First-principles data

formula	space group	method	result
CV₂Zn	R3m, No. 160	r2SCAN	number of electrons in occupied 3d states per V atom 4.0; occupied V 3d band center relative to the Fermi level -2.34 eV; number of electrons in occupied 3d states per Zn atom 9.9; occupied Zn 3d band center relative to the Fermi level -6.93 eV; number of electrons in occupied 2p states per C atom 3.3; occupied C 2p band center relative to the Fermi level -4.57 eV
Cr₃Mn₃O₁₆Ti₂	P1, No. 1	r2SCAN+U	number of electrons in occupied 2p states per O atom 4.8; normalized first moment of the occupied O 2p projected density of states about the VBM -3.25 eV
SmGaSb2	C2221	r2SCAN+rVV10	number of electrons in occupied 5d states per Sm atom 2.2; occupied Sm 5d band center relative to the Fermi level -2.41 eV; number of electrons in occupied 4s states per Ga atom 1.1; occupied Ga 4s band center relative to the Fermi level -6.12 eV; number of electrons in occupied 4p states per Ga atom 2.0; number of electrons in occupied 5s states per Sb atom 1.6
PoRa₂Se₂	I4/mmm, No. 139	r2SCAN+rVV10	number of electrons in occupied 6p states per Po atom 4.6; normalized first moment of the occupied Po 6p projected density of states about the VBM -1.89 eV; number of electrons in occupied 4p states per Se atom 5.2; normalized first moment of the occupied Se 4p projected density of states about the VBM -1.89 eV
GaLa₂Pt₄Sb₃	P-4m2, No. 115	r2SCAN	number of electrons in occupied 4s states per Ga atom 1.3; occupied Ga 4s band center relative to the Fermi level -6.64 eV; number of electrons in occupied 4p states per Ga atom 2.2; occupied Ga 4p band center relative to the Fermi level -3.32 eV; number of electrons in occupied 5s states per Sb atom 1.5; occupied Sb 5s band center relative to the Fermi level -10.45 eV
BaO₁₂Sc₂Se₄	P-1, No. 2	r2SCAN	number of electrons in occupied 2p states per O atom 4.9; normalized first moment of the occupied O 2p projected density of states about the VBM -2.54 eV
YbBi2S4	Pnma	r2SCAN	number of electrons in occupied 5d states per Yb atom 1.6; number of electrons in occupied 4f states per Yb atom 13.8; normalized first moment of the occupied Yb 4f projected density of states about the VBM -0.10 eV; number of electrons in occupied 6s states per Bi atom 1.9; normalized first moment of the occupied Bi 6s projected density of states about the VBM -11.43 eV; number of electrons in occupied 6p states per Bi atom 2.2
Cs₂F₁₀H₄Ti	P2₁/c, No. 14	r2SCAN	number of electrons in occupied 5p states per Cs atom 6.0; normalized first moment of the occupied Cs 5p projected density of states about the VBM -3.29 eV; number of electrons in occupied 3d states per Ti atom 1.7; normalized first moment of the occupied Ti 3d projected density of states about the VBM -2.26 eV; number of electrons in occupied 1s states per H atom 0.3; normalized first moment of the occupied H 1s projected density of states about the VBM -4.80 eV
Ni(SO4)2	C2/m	r2SCAN+U+rVV10	number of electrons in occupied 3d states per Ni atom 8.0; normalized first moment of the occupied Ni 3d projected density of states about the VBM -3.55 eV; number of electrons in occupied 3p states per S atom 1.2; normalized first moment of the occupied S 3p projected density of states about the VBM -6.11 eV; number of electrons in occupied 2p states per O atom 4.7; normalized first moment of the occupied O 2p projected density of states about the VBM -3.10 eV
Co₈Ga₃Mn₄Si	R-3m, No. 166	r2SCAN	number of electrons in occupied 4p states per Ga atom 2.7; occupied Ga 4p band center relative to the Fermi level -3.74 eV; number of electrons in occupied 3p states per Si atom 3.2; occupied Si 3p band center relative to the Fermi level -4.53 eV
CdFr₂Sn	Cmcm, No. 63	r2SCAN	number of electrons in occupied 4d states per Cd atom 10; normalized first moment of the occupied Cd 4d projected density of states about the VBM -8.89 eV; number of electrons in occupied 5s states per Sn atom 1.8; normalized first moment of the occupied Sn 5s projected density of states about the VBM -6.30 eV; number of electrons in occupied 5p states per Sn atom 3.9; normalized first moment of the occupied Sn 5p projected density of states about the VBM -1.03 eV
Ga₃NbTi₄	I4/mcm, No. 140	r2SCAN	number of electrons in occupied 3d states per Ti atom 2.8; occupied Ti 3d band center relative to the Fermi level -1.41 eV; number of electrons in occupied 4d states per Nb atom 4.4; occupied Nb 4d band center relative to the Fermi level -2.12 eV; number of electrons in occupied 4s states per Ga atom 1.2; occupied Ga 4s band center relative to the Fermi level -6.81 eV
Ag₂Cl₉Rb₃Sn	P-3m1, No. 164	r2SCAN+rVV10	number of electrons in occupied 4p states per Rb atom 6.0; occupied Rb 4p band center relative to the Fermi level -10.43 eV; number of electrons in occupied 4d states per Ag atom 9.8; occupied Ag 4d band center relative to the Fermi level -2.66 eV; number of electrons in occupied 5s states per Sn atom 1.1; occupied Sn 5s band center relative to the Fermi level -9.37 eV
GaMg₂Pd₅Si₂	P4/mbm, No. 127	r2SCAN	number of electrons in occupied 4d states per Pd atom 9.4; occupied Pd 4d band center relative to the Fermi level -3.86 eV; number of electrons in occupied 4s states per Ga atom 1.2; occupied Ga 4s band center relative to the Fermi level -7.19 eV; number of electrons in occupied 4p states per Ga atom 2.4; occupied Ga 4p band center relative to the Fermi level -3.37 eV
C₂F₄I₂	P2₁/c, No. 14	r2SCAN+rVV10	number of electrons in occupied 2p states per C atom 1.7; normalized first moment of the occupied C 2p projected density of states about the VBM -7.21 eV; number of electrons in occupied 5p states per I atom 4.9; normalized first moment of the occupied I 5p projected density of states about the VBM -0.85 eV; number of electrons in occupied 2p states per F atom 5.2; normalized first moment of the occupied F 2p projected density of states about the VBM -5.94 eV
NiRh	C2, No. 5	r2SCAN	number of electrons in occupied 3d states per Ni atom 8.7; occupied Ni 3d band center relative to the Fermi level -2.17 eV; number of electrons in occupied 4d states per Rh atom 8.3; occupied Rh 4d band center relative to the Fermi level -3.07 eV
triclinic BiNbO₄	-	r2SCAN	number of electrons in occupied 6s states per Bi atom 1.8; normalized first moment of the occupied Bi 6s projected density of states about the VBM -7.93 eV; number of electrons in occupied 6p states per Bi atom 1.2; normalized first moment of the occupied Bi 6p projected density of states about the VBM -3.66 eV; number of electrons in occupied 4d states per Nb atom 2.5; normalized first moment of the occupied Nb 4d projected density of states about the VBM -3.96 eV
GeIr₃Sr₂	R-3m, No. 166	r2SCAN	number of electrons in occupied 5d states per Ir atom 8.3; occupied Ir 5d band center relative to the Fermi level -2.22 eV; number of electrons in occupied 4s states per Ge atom 1.5; occupied Ge 4s band center relative to the Fermi level -9.25 eV; number of electrons in occupied 4p states per Ge atom 3.1; occupied Ge 4p band center relative to the Fermi level -3.68 eV
Al₄Pd₅Zr	P4/mmm, No. 123	r2SCAN	number of electrons in occupied 4d states per Zr atom 3.0; occupied Zr 4d band center relative to the Fermi level -1.96 eV; number of electrons in occupied 4d states per Pd atom 9.3; occupied Pd 4d band center relative to the Fermi level -4.05 eV; number of electrons in occupied 3p states per Al atom 2.2; occupied Al 3p band center relative to the Fermi level -4.27 eV
C₁₄H₁₄Br₂NbO₄	C2/c, No. 15	r2SCAN+rVV10	number of electrons in occupied 2p states per O atom 4.3; normalized first moment of the occupied O 2p projected density of states about the VBM -4.90 eV; number of electrons in occupied 4p states per Br atom 5.4; normalized first moment of the occupied Br 4p projected density of states about the VBM -2.40 eV
AuLaPt₂Si	P4/nmm, No. 129	r2SCAN	number of electrons in occupied 5d states per La atom 2.0; occupied La 5d band center relative to the Fermi level -3.38 eV; number of electrons in occupied 4f states per La atom 0.2; occupied La 4f band center relative to the Fermi level -2.53 eV; number of electrons in occupied 5d states per Pt atom 9.0; occupied Pt 5d band center relative to the Fermi level -3.98 eV
BFe₃O₆	Pnma, No. 62	r2SCAN+U	number of electrons in occupied 3d states per Fe atom 5.7; normalized first moment of the occupied Fe 3d projected density of states about the VBM -5.75 eV; number of electrons in occupied 2p states per B atom 0.9; normalized first moment of the occupied B 2p projected density of states about the VBM -5.82 eV; number of electrons in occupied 2p states per O atom 5.1; normalized first moment of the occupied O 2p projected density of states about the VBM -3.48 eV
Fe2AuAl3	P4/mmm	r2SCAN	number of electrons in occupied 3d states per Fe atom 7.1; occupied Fe 3d band center relative to the Fermi level -1.82 eV; number of electrons in occupied 5d states per Au atom 9.6; occupied Au 5d band center relative to the Fermi level -5.94 eV; number of electrons in occupied 3p states per Al atom 2.4; occupied Al 3p band center relative to the Fermi level -4.33 eV
Hf2TiPd4Sb4	Pm	r2SCAN	number of electrons in occupied 5d states per Hf atom 3.0; occupied Hf 5d band center relative to the Fermi level -2.73 eV; number of electrons in occupied 3d states per Ti atom 3.0; occupied Ti 3d band center relative to the Fermi level -1.87 eV; number of electrons in occupied 4d states per Pd atom 9.3; occupied Pd 4d band center relative to the Fermi level -3.72 eV
Ba₂InO₁₁V₃	P2₁/c, No. 14	r2SCAN	number of electrons in occupied 3d states per V atom 3.0; normalized first moment of the occupied V 3d projected density of states about the VBM -2.84 eV; number of electrons in occupied 2p states per O atom 4.9; normalized first moment of the occupied O 2p projected density of states about the VBM -1.83 eV
AuNbNiZn	P4mm, No. 99	r2SCAN	number of electrons in occupied 3d states per Zn atom 10; occupied Zn 3d band center relative to the Fermi level -7.66 eV
B₂Ni₇Sc₃	P6₃/mmc, No. 194	r2SCAN	number of electrons in occupied 3d states per Sc atom 1.9; occupied Sc 3d band center relative to the Fermi level -2.44 eV; number of electrons in occupied 3d states per Ni atom 8.8; occupied Ni 3d band center relative to the Fermi level -2.51 eV; number of electrons in occupied 2p states per B atom 2.8; occupied B 2p band center relative to the Fermi level -4.66 eV
Cl₈EuFe₂	P2/c, No. 13	r2SCAN+U+rVV10	number of electrons in occupied 5d states per Eu atom 1.3; number of electrons in occupied 4f states per Eu atom 6.8; normalized first moment of the occupied Eu 4f projected density of states about the VBM -0.14 eV; number of electrons in occupied 3d states per Fe atom 5.9; normalized first moment of the occupied Fe 3d projected density of states about the VBM -7.17 eV; number of electrons in occupied 3p states per Cl atom 5.5
C₃MoTi₂W	Cm, No. 8	r2SCAN	number of electrons in occupied 2p states per C atom 3.3; occupied C 2p band center relative to the Fermi level -4.54 eV
Mn₂Rh₃Ti	P4/mmm, No. 123	r2SCAN	number of electrons in occupied 3d states per Ti atom 2.7; occupied Ti 3d band center relative to the Fermi level -2.82 eV; number of electrons in occupied 3d states per Mn atom 5.5; occupied Mn 3d band center relative to the Fermi level -2.65 eV; number of electrons in occupied 4d states per Rh atom 8.4; occupied Rh 4d band center relative to the Fermi level -2.83 eV
Nb₂O₆Ra	P2₁/c, No. 14	r2SCAN	number of electrons in occupied 4d states per Nb atom 2.5; normalized first moment of the occupied Nb 4d projected density of states about the VBM -3.54 eV; number of electrons in occupied 2p states per O atom 4.9; normalized first moment of the occupied O 2p projected density of states about the VBM -2.20 eV
Ga₄LaNi₂	Pnma, No. 62	r2SCAN	number of electrons in occupied 5d states per La atom 2.2; occupied La 5d band center relative to the Fermi level -2.40 eV; number of electrons in occupied 4f states per La atom 0.2; occupied La 4f band center relative to the Fermi level -1.59 eV; number of electrons in occupied 3d states per Ni atom 8.9; occupied Ni 3d band center relative to the Fermi level -2.02 eV